Calculated properties

amorphous GeSe, one H2O molecule, at one cell's bottleneck, in a ring of 8 Ge and 6 Se atoms, centred 2.29 Å from the nearest atom of the undisturbed glass, closest contact O to Ge 2.09 Å, at the transition state by r2SCAN+rVV10 (remark: a learned potential made the glass; a lower path may be missing) -> net charge of the molecule from Bader analysis -0.07 e, maximum bond length in the molecule 1.006 angstrom, largest atomic displacement u_max (glass atoms only) 1.54 angstrom, strain energy of the glass network 1.33 eV
Hf1 O4 Zr1 in Pc, #7, Ta–N defect pair (Ta_{Hf}–N_{O}), polar orthorhombic phase, Hf and Zr in alternate (001) planes, charge -1, spin 1/2, on the O site with 2 Hf and 2 Zr at a mean 2.19 Å, about C1 symmetry, nucleus: Hf with 7 O at 2.03 to 2.29 Å, 3.82 Å from the atom with the most spin by PBEsol on HSE06 geometries (remark: hardly checked against measurements for such a metal; the isotropic part lacks core polarization) -> ¹⁷⁷Hf Fermi contact hyperfine interaction 0.90 MHz, ¹⁷⁷Hf anisotropic hyperfine parameter b (A∥ = a + 2b) 0.53 MHz
protonolysis reaction Ir(OH)3F3(g) + H2O(g) → Ir(OH)4F2(g) + HF(g) by PW6B95-D3(BJ)//ωB97X-D3(BJ) (remark: the same calculation in ωB97M-V missed its lab check on transition metals' reaction enthalpies; strong spin-orbit coupling is left out) -> reaction enthalpy ΔHr (298 K) 0.9 kJ/mol
fluorinated (-111) facet of m-HfO2 (θ_F = 18.3 nm⁻²), N atom (bonded to 3 C, and to Hf of the surface) of intact adsorbed NMe3, adsorption density 0.76 nm⁻² by PBEsol ΔSCF on r2SCAN+rVV10 geometries (remark: its lab check passed, but had no case like this; the surface is metastable, as it has a lower form; a bond of the surface opens) -> EB(N 1s) (adsorbate-free surface E_vac = 0, calibrated to one experimental line) 406.75 eV
indium gallium oxide (amorphous, 1 In per 2 Ga), Ga atom (neighbours O at 1.81, 1.95 and 1.96 Å; H at 1.51 Å; nearest metal Ga at 2.79 Å; 1.51 Å from the defect) at an O vacancy with one H 3.4 Å away (charge +1; as H on metal; the missing O was bonded to 1 In and 3 Ga; the metals nearest to the vacant site are Ga at 1.8 Å, Ga at 2.0 Å, Ga at 2.2 Å, In at 2.7 Å and Ga at 3.3 Å) by r2SCAN (remark: such values missed their lab check; a learned potential made the glass) -> ⁷¹Ga quadrupolar coupling constant C_Q -45.6 MHz, quadrupole asymmetry parameter η 0.50
lateral Cu transport along the coincidence interface of the (111) face of Rh with the Si-terminated (111) face of 3C-SiC, coincidence-site match of 4:3 surface cells, θ = 30°, SiC strain 0.7%, 0.7% by RPBE (remark: the same calculation in r2SCAN missed its lab check; an idealized interface) -> Cu_Rh–V_Rh pair migration barrier along [-101] 1.37 eV, Cu_Rh–V_Rh pair migration barrier along [1-21] 1.37 eV
cubic La2O3 in Ia-3, #206, Ar at an interstitial site (Ar_{i}) by r2SCAN with HSE06 band edges (remark: the carriers may be the host's own; a lower state may be missing; r2SCAN misplaces the host's 4f levels; a charge may not be stable; the host's gap may be too narrow; the carriers probably lie mostly on the host's atoms; the guest may have taken a host atom's site) -> transition level ε(2+/0) measured from the VBM 0.32 eV, transition level ε(2+/0) measured down from the CBM 4.60 eV
the aqueous cleavage of the Si-O bond of Si(CF3)(OH)2-OSiH3 (a cluster model of a low-k film or a silane's monolayer) by acid hydrolysis with H3O⁺, 3 further explicit waters, etchant at 1 mol/L, associative path by ωB97M-V/SMD//B3LYP-D4 (remark: this method missed its lab check; probably too high, as the hydronium must stay beside the bond) -> relative Gibbs energy of the pre-reactive complex (25 °C, separated reactants as zero) 34.4 kJ/mol, ΔG‡(TS1) vs. separated reactants (Si–O formation, 25 °C) 57.5 kJ/mol, ΔG of the first intermediate (adduct) vs. separated reactants at 25 °C 52.7 kJ/mol, Gibbs free energy of the second transition state (H transfer) relative to the separated reactants at 25 °C 75.1 kJ/mol, free energy of intermediate 2 (an adduct) with respect to the isolated reactants at 25 °C 74.3 kJ/mol, TS3 free energy vs. free reactants (H transfer with Si-O bond rupture, 25 °C) 82.5 kJ/mol
W2C in P-31m, Pt migration by the interstitial mechanism by r2SCAN -> net Bader charge of the Pt atom in the transition state -0.79 e, m_Pt at the TS 0 Bohr magnetons, relaxation volume ΔV_rel at the transition state 17.2 Å3, shortest Pt–C separation in the transition-state geometry 2.23 angstrom, shortest Pt–W separation in the transition-state geometry 2.41 angstrom
unmodified tantalum (110), ordered monolayer of the phosphonic acid C12H11O3P (R-PO(OH)2 → RPO3H* + ½ H2, R = biphenyl-4-yl), surface density 3.72 molecules per nm², 2 in each cell by optB88-vdW on rev-vdW-DF2 geometries (remark: this kind of calculation missed its lab check; such changes were mostly too negative; noisy by about 0.05 eV) -> ΔΦ -2.31 eV
4H-SiC, vacancy–Sc defect pair (v_{C}–Sc_{Si}), 4H polytype, charge 0, spin 1/2, on the hexagonal site of C and the quasi-cubic site of Si, about Cs symmetry, nucleus: Sc with 4 C at 2.13 to 2.91 Å, part of the defect, 2.84 Å from the atom with the most spin by HSE06 (remark: transition-metal guests' couplings missed their lab check) -> smallest-magnitude principal value of the ⁴⁵Sc hyperfine tensor 0.65 MHz, ⁴⁵Sc A-tensor principal component of intermediate magnitude -11.9 MHz, eigenvalue of the hyperfine matrix A(⁴⁵Sc) with the largest absolute value 33.9 MHz, core-polarization contribution to the ⁴⁵Sc isotropic hyperfine coupling constant -15.8 MHz
α-Al2O3, H–Ga defect pair (H_{i}–Ga_{Al}), charge 0, spin 1/2, about C3 symmetry, nucleus: Al with 6 O at 1.85 to 1.98 Å, 3.67 Å from the atom with the most spin, mean of 3 alike, the higher in isotropic coupling's size of 2 such by DD-PBE0 on HSE06 geometries (remark: this charge is never the stable one) -> ²⁷Al CQ 2.24 MHz, Voronoi spin population of the atom 0.002 electrons
N1 Ta1 in P-62m, #189, ε-phase, tensile loading axis [0001], lateral and shear stresses relaxed by RPBE -> true axial stress σt under 1% tensile strain 5.41 GPa, true axial stress σt under 2.5% tensile strain 13.0 GPa, true axial stress σt under 5% tensile strain 24.2 GPa, true axial stress σt under 7.5% tensile strain 33.1 GPa, true axial stress σt under 10% tensile strain 40.4 GPa, true axial stress σt under 12.5% tensile strain 46.3 GPa
N1 Nb2 in P-31m, #162, vacancy-mediated Mg diffusion, substitutional on the Nb site, paired with V_Nb by RPBE on r2SCAN geometries (remark: the same calculation in r2SCAN missed its lab check) -> extrinsic diffusion activation energy (fixed vacancy concentration) 3.04 eV
gas-phase reaction [IrCl(cod)]2 → 2 IrCl(cod), cod: 1,5-cyclooctadiene by a collision-limit estimate on ωB97M-V//PBE0-D3(BJ) (remark: not checked against measurements) -> log10 of the upper limit to the high-pressure-limit rate constant (s⁻¹) at 200 °C -8.2, log10 of the upper limit to the high-pressure-limit rate constant (s⁻¹) at 300 °C -3.1, log10 of the upper limit to the high-pressure-limit rate constant (s⁻¹) at 400 °C 0.4
bare NiSi(010), in the setting Pnma, whose b is the shortest axis, C atom (bonded to 2 H, C and S) of intact adsorbed BuSH, coverage 0.89 per nm² by RPBE ΔSCF on r2SCAN+rVV10 geometries (remark: its lab check passed, but had no case like this; the thin slab distorts; the surface is metastable, as it has a lower form; at best metastable, as a reacted form is lower) -> C 1s binding energy (referenced to the Fermi level, calibrated to one measured line) 285.38 eV
Ni(111) substrate under thermal ALD of Ni (Ni(Me-amd)2 dose, then O2, then CH3OH), doses: 10 Pa for 2 s then 100 Pa for 10 s then 100 Pa for 10 s, with 5 s purges, Me-amd: N,N'-dimethylacetamidinate by a mean-field microkinetic model on rev-vdW-DF2 (worse than guessing on published processes) (remark: this model missed its lab check; may miss an oxide, with no Hubbard U; the model has no sink for the precursor's carbon, so any that stays limits growth; saturation is unsure, as dense layers rebuild the surface; rests on which adsorbates are assumed to crowd each other; the precursor may go on decomposing, so the real window may end far lower; the film may be impure) -> ALD window lower temperature limit, 50–400 °C scan 150 °C
amorphous In-Ga-Zn-O (In:Ga:Zn = 2:3:1), O atom (bonded to 1 In, 1 Ga and 2 Zn; 3.72 Å from the defect) at an O vacancy holding one H (charge -1; as H on metal; the missing O was bonded to 1 In, 2 Ga and 1 Zn; nearest metals Ga at 1.6 Å, Ga at 1.8 Å, Zn at 2.5 Å, In at 2.8 Å and Ga at 3.3 Å) by r2SCAN (remark: such values missed their lab check; a learned potential made the glass; metals trap two of the electrons, and in HSE06 such forms are almost never as stable as charge +1) -> ¹⁷O NMR quadrupolar coupling parameter C_Q -1.15 MHz, quadrupole asymmetry parameter η 0.41
indium zinc oxide (amorphous, 2 In per 1 Zn), O atom (bonded to 2 In and 1 Zn; to 2 In and 2 Zn without the defect; 3.06 Å from the defect) at an O vacancy holding one H (charge +1; as H on metal; the missing O was bonded to 3 In and 1 Zn; nearest metals In at 1.9 Å, In at 2.3 Å, In at 2.3 Å, Zn at 2.7 Å and In at 3.3 Å) by r2SCAN (remark: such values missed their lab check; a learned potential made the glass) -> ¹⁷O NMR quadrupolar coupling parameter C_Q 5.36 MHz, quadrupole asymmetry parameter η 0.86
rutile GeO2 (P42/mnm) with W on 4.17% of the Ge sites (1.5×10²¹ cm⁻³), periodic array of neutral dopants, at the undoped r2SCAN lattice, site symmetry mmm, no spin-orbit coupling by LAK on r2SCAN geometries (remark: the same calculation in HSE06 missed its lab check; another form is close in energy, and other methods may prefer it; other states lie between the host-like edges) -> theoretical doping-induced band gap change between the host-like band edges 0.202 eV
an extra Ti atom in amorphous AlN, Fermi level at mid-gap by DD-PBE0 on r2SCAN geometries (remark: not checked against measurements; a learned potential made the glass; an electronic state is unsure) -> energetically favored charge state 1 e
wurtzite GaN in P63mc, Sc on Ga's site next to interstitial F, charge 0, spin 1/2, about Cs symmetry, nucleus: Ga with 4 N at 1.95 Å, 1.95 Å from the atom with the most spin, mean of 2 alike by PBEsol on HSE06 geometries (remark: this charge is never the stable one) -> ⁶⁹Ga quadrupolar coupling constant CQ 15.6 MHz, Voronoi spin population of the atom -0.005 electrons
gaseous Pt(vtms)(CO)2⁺, doublet, cation of: dicarbonyl(vinyltrimethylsilane)platinum by ωB97X-D3(BJ) -> ρ_spin per CO ligand (Hirshfeld) 0.09
H-terminated Ge(110) (one H per top Ge) with 26.5 O per nm² adsorbed, removal of one surface atom as Ge(g), lateral cell area of 1.36 nm² by RPBE//r2SCAN+rVV10 (remark: not checked against measurements; a rebuilt layer, which a real surface needn't reach; an upper bound) -> removal energy at the easiest site found, with any ligands taken from the surface 4.54 eV
gallium zinc oxide (amorphous, 1 Ga per 1 Zn), Ga atom (with a share of the trapped electrons; neighbours O at 1.85, 1.87 and 1.89 Å; nearest metal Ga at 2.46 Å; 1.64 Å from the defect) at an O vacancy with one H 2.2 Å away (charge -1; as H on metal; the missing O was bonded to 2 Ga and 2 Zn; the metals nearest to the vacant site are Ga at 1.4 Å, Ga at 1.6 Å, Zn at 2.1 Å, Zn at 2.6 Å and Zn at 2.7 Å) by r2SCAN ΔSCF (remark: not checked against measurements; a learned potential made the glass; metals trap two of the electrons; without the cell's charged background, about 0.2 eV higher per unit of positive charge) -> Ga 2p binding energy relative to the average for gallium in the defect-free film -0.71 eV
Er-substituted CaTiO3 perovskite (2 Er replacing Ti, 1 O vacancy, 8-f.u. cell), stress-free P1 cell, most stable ordering found, pseudocubic frame with a ≤ b ≤ c by LDA (remark: the same calculation in PBEsol on the r2SCAN+rVV10 structure missed its lab check) -> optical dielectric constant along the a axis 5.11, optical dielectric constant along the b axis 5.14, ε∞ along c 4.86
hydroxylated (101) face of α-cristobalite SiO2 with 4.9 OH nm⁻² present as single silanols, band of the Si-O stretch of OH bonded to Ga and Si (one mode per cell) at the reacting site after the step O-SiMe3* + GaMe3 → O-GaMe2* + SiMe4 (earlier: SiMe3(NMe2) binds at O-H and loses NMe2 as HNMe2), lateral cell size 1.6 nm² by PBEsol (remark: such values missed their lab check in r2SCAN+rVV10; the product may have lower forms) -> harmonic wavenumber 844 1/cm
Co(0001) (clean surface), Cl atom (bonded to Al, and to 2 Co of the surface) of intact adsorbed AlMe2Cl, adsorption density 1.19 nm⁻² by r2SCAN on r2SCAN+rVV10 geometries (remark: partly dissociated, with a bond stretched by over 18%; at best metastable, as a reacted form is lower) -> ground-state partial charge on Cl from Bader analysis -0.72 e, Cl Bader charge (core-hole state, incl. hole charge) -0.11 e, increase in the adsorbate's Bader electron population with the core hole (an overestimate of the charge transfer) 0.57
gaseous 1-C6H12, name: 1-hexene by G0W0@ωB97X-D3(BJ)//ωB97X-D3(BJ) (remark: not checked against measurements) -> EB of occupied level 11 (numbered from the HOMO, degenerate levels grouped) 20.9 eV, EB of occupied level 12 (numbered from the HOMO, degenerate levels grouped) 23.0 eV, EB of occupied level 13 (numbered from the HOMO, degenerate levels grouped) 24.5 eV, EB of occupied level 14 (numbered from the HOMO, degenerate levels grouped) 25.6 eV
bilayer of H-MoSeTe (Se-Mo-Te from the bottom) in AbA BcB stacking, stacking order: bottom → top, anions: uppercase by rev-vdW-DF2 with spin-orbit coupling (remark: not checked against measurements) -> VB edge position at K relative to E_vac on the upper side -4.387 eV, fraction of the VBM state localized on layer 1 from the bottom 100 %, fraction of the VBM state localized on layer 2 from the bottom 0.00 %, conduction band minimum at K relative to the top vacuum level -3.651 eV, fraction of the CBM state localized on layer 1 from the bottom 0.00 %, fraction of the CBM state localized on layer 2 from the bottom 100 %
exchange reaction NiCl2(g) + AlH(CH3)2(g) → NiHCl(g) + Al(CH3)2Cl(g) by PBE0-D3(BJ)//ωB97X-D3(BJ) (remark: not checked against measurements) -> reaction enthalpy ΔHr (298 K) -27.0 kJ/mol
indium gallium oxide (amorphous, 3 In per 1 Ga), O atom (neighbours In at 2.14 Å (which has 5 O), In at 2.21 Å (5 O), In at 2.27 Å (5 O), In at 2.31 Å (6 O)), defect-free quenched configuration #6 by HSE06 ΔSCF on r2SCAN geometries (remark: not checked against measurements; a learned potential made the glass) -> O 1s binding energy relative to the average for oxygen in the defect-free film -0.12 eV